Calculated properties

Within r2SCAN+rVV10, the (010) facet of Zr2Se3 (#12) is found to have a surface energy of 0.73 J/m2.

The (10-12) facet of Pd4Ta2O9 (#165) was studied in r2SCAN+U (remark: perhaps lowered by a distortion), where its surface energy equals 0.68 J/m2.